a-In–Ga–Zn–O with cation ratio In:Ga:Zn = 2:3:1, Ga atom (bonded to 4 O; 2.63 Å from the defect) at interstitial H (charge +1; as a hydroxyl; nearest metals Ga at 2.6 Å, In at 2.7 Å, In at 2.7 Å, Zn at 3.2 Å and Ga at 3.2 Å) by DFT (r2SCAN) (remark: not checked against measurements; a learned potential made the glass; includes a lasting rearrangement of the glass; without the cell's charged background, about 0.2 eV higher per unit of positive charge; with the core hole its sign may differ) -> initial-state Ga 1s binding energy relative to the average for gallium in the defect-free film -0.11 eV, initial-state gallium 1s core-electron binding energy minus that of the same atom without the defect 0.11 eV
non-crystalline Ga-Zn oxide of metal composition Ga:Zn = 2:1, Ga atom (bonded to 4 O; 3.50 Å from the defect) at interstitial H (charge -1; as a hydroxyl; nearest metals Ga at 2.5 Å, Zn at 2.5 Å, Zn at 2.5 Å, Ga at 3.0 Å and Ga at 3.0 Å) by DFT (r2SCAN) (remark: not checked against measurements; a learned potential made the glass; metals trap two of the electrons; includes a lasting rearrangement of the glass; without the cell's charged background, about 0.2 eV higher per unit of positive charge; with the core hole its sign may differ) -> initial-state Ga 1s binding energy relative to the average for gallium in the defect-free film -0.12 eV, initial-state gallium 1s core-electron binding energy minus that of the same atom without the defect 0.07 eV
amorphous In-Ga oxide (In:Ga = 1:2), Ga atom (neighbours O at 1.81, 1.95 and 1.96 Å; H at 1.51 Å; nearest metal Ga at 2.79 Å; 1.51 Å from the defect) at an O vacancy with one H 3.4 Å away (charge +1; as H on metal; the missing O was bonded to 1 In and 3 Ga; the metals nearest to the vacant site are Ga at 1.8 Å, Ga at 2.0 Å, Ga at 2.2 Å, In at 2.7 Å and Ga at 3.3 Å) by DFT (r2SCAN) (remark: not checked against measurements; a learned potential made the glass; without the cell's charged background, about 0.2 eV higher per unit of positive charge; with the core hole its sign may differ) -> initial-state Ga 1s binding energy relative to the average for gallium in the defect-free film -0.32 eV, initial-state gallium 1s core-electron binding energy minus that of the same atom without the defect -0.52 eV
a-In–Ga–Zn–O with cation ratio In:Ga:Zn = 1:4:1, Ga atom (neighbours O at 1.82, 1.86, 1.89 and 1.94 Å; nearest metal In at 3.01 Å; 1.73 Å from the defect) at an O vacancy (charge +2; the missing O was bonded to 3 Ga; nearest metals Ga at 1.7 Å, Ga at 2.3 Å, Ga at 2.3 Å, Ga at 3.4 Å and Ga at 3.6 Å) by DFT (r2SCAN) (remark: not checked against measurements; a learned potential made the glass; without the cell's charged background, about 0.2 eV higher per unit of positive charge; with the core hole its sign may differ) -> initial-state Ga 1s binding energy relative to the average for gallium in the defect-free film 0.41 eV, initial-state gallium 1s core-electron binding energy minus that of the same atom without the defect 0.54 eV
a-In–Ga–Zn–O with cation ratio In:Ga:Zn = 3:2:1, Ga atom (bonded to 4 O; 2.95 Å from the defect) (the lower in shift of 2 such) at an O vacancy (charge +2; the missing O was bonded to 1 In and 2 Ga; nearest metals Ga at 1.7 Å, In at 2.3 Å, Ga at 2.9 Å, Ga at 3.0 Å and In at 3.5 Å) by DFT (r2SCAN) (remark: not checked against measurements; a learned potential made the glass; without the cell's charged background, about 0.2 eV higher per unit of positive charge; with the core hole its sign may differ) -> initial-state Ga 1s binding energy relative to the average for gallium in the defect-free film -0.05 eV, initial-state gallium 1s core-electron binding energy minus that of the same atom without the defect 0.02 eV
non-crystalline In-Ga oxide of metal composition In:Ga = 1:5, Ga atom (bonded to 5 O; 3.59 Å from the defect) at an O vacancy holding one H (charge +1; as H on metal; the missing O was bonded to 3 Ga; nearest metals Ga at 1.8 Å, Ga at 2.0 Å, Ga at 2.1 Å, Ga at 3.1 Å and Ga at 3.6 Å) by DFT (r2SCAN) (remark: not checked against measurements; a learned potential made the glass; without the cell's charged background, about 0.2 eV higher per unit of positive charge; with the core hole its sign may differ) -> initial-state Ga 1s binding energy relative to the average for gallium in the defect-free film 0.10 eV, initial-state gallium 1s core-electron binding energy minus that of the same atom without the defect 0.13 eV
Ga2O3 (amorphous), Ga atom (bonded to 4 O; 2.99 Å from the defect) at interstitial H (charge -1; as H on metal; nearest metals Ga at 1.6 Å, Ga at 2.5 Å, Ga at 3.0 Å, Ga at 3.2 Å and Ga at 3.3 Å) by DFT (r2SCAN) (remark: not checked against measurements; a learned potential made the glass; usually not the lowest form at this charge; includes a lasting rearrangement of the glass; without the cell's charged background, about 0.2 eV higher per unit of positive charge; with the core hole its sign may differ) -> initial-state Ga 1s binding energy relative to the average for gallium in the defect-free film 0.10 eV, initial-state gallium 1s core-electron binding energy minus that of the same atom without the defect -0.03 eV
non-crystalline Ga-Zn oxide of metal composition Ga:Zn = 5:1, Ga atom (with a share of the trapped electrons; neighbours O at 1.92, 1.98 and 2.09 Å; nearest metal Zn at 2.47 Å; 3.84 Å from the defect) at interstitial H (charge -1; as a hydroxyl; nearest metals Ga at 2.5 Å, Zn at 2.6 Å, Ga at 2.7 Å, Zn at 2.8 Å and Ga at 3.0 Å) by DFT (r2SCAN) (remark: not checked against measurements; a learned potential made the glass; metals trap two of the electrons; without the cell's charged background, about 0.2 eV higher per unit of positive charge; with the core hole its sign may differ) -> initial-state Ga 1s binding energy relative to the average for gallium in the defect-free film -0.17 eV, initial-state gallium 1s core-electron binding energy minus that of the same atom without the defect 0.09 eV
amorphous In-Ga-Zn oxide (In:Ga:Zn = 3:1:1), Ga atom (bonded to 4 O; 3.12 Å from the defect) at interstitial H (charge +1; as a hydroxyl; nearest metals Zn at 2.3 Å, In at 2.6 Å, In at 2.6 Å, In at 2.6 Å and In at 3.0 Å) by DFT (r2SCAN) (remark: not checked against measurements; a learned potential made the glass; the structure isn't a minimum in HSE06; includes a lasting rearrangement of the glass; without the cell's charged background, about 0.2 eV higher per unit of positive charge; with the core hole its sign may differ) -> initial-state Ga 1s binding energy relative to the average for gallium in the defect-free film 0.34 eV, initial-state gallium 1s core-electron binding energy minus that of the same atom without the defect -0.24 eV
non-crystalline In-Ga oxide of metal composition In:Ga = 2:1, Ga atom (bonded to 4 O; to 5 O without the defect; 2.43 Å from the defect) at interstitial H (charge -1; as a hydroxyl; nearest metals Ga at 2.4 Å, In at 2.5 Å, In at 2.6 Å, In at 2.6 Å and In at 2.9 Å) by DFT (r2SCAN) (remark: not checked against measurements; a learned potential made the glass; it may ionize in a larger cell; metals trap two of the electrons, and in HSE06 such forms are almost never as stable as charge +1; without the cell's charged background, about 0.2 eV higher per unit of positive charge; with the core hole its sign may differ) -> initial-state Ga 1s binding energy relative to the average for gallium in the defect-free film 0.29 eV, initial-state gallium 1s core-electron binding energy minus that of the same atom without the defect -0.23 eV
amorphous Ga-Zn oxide (Ga:Zn = 1:1), Ga atom (bonded to 4 O; 3.66 Å from the defect) at an O vacancy (charge +2; the missing O was bonded to 2 Ga and 1 Zn; nearest metals Ga at 2.0 Å, Ga at 2.4 Å, Zn at 2.7 Å, Ga at 3.5 Å and Ga at 3.7 Å) by DFT (r2SCAN) (remark: not checked against measurements; a learned potential made the glass; without the cell's charged background, about 0.2 eV higher per unit of positive charge; with the core hole its sign may differ) -> initial-state Ga 1s binding energy relative to the average for gallium in the defect-free film 0.64 eV, initial-state gallium 1s core-electron binding energy minus that of the same atom without the defect 0.53 eV